{"formula": "In2Al3As4P", "sg": "R3m", "xc": "PET-OMAD-S (machine-learned potential)", "remark": "without LO-TO splitting", "highest-frequency Γ mode without LO–TO splitting [cm^-1]": 377}
{"formula": "Ag2CuAl3", "sg": "Cmmm", "xc": "rev-vdW-DF2", "remark": "without LO-TO splitting", "highest-frequency Γ mode without LO–TO splitting [cm^-1]": 276}